Simulation summary

- (10-10)-oriented F3 Y1 surface [P-3m1], 6.8 Å thick layer: PBEsol surface energy σ 0.35 J m⁻²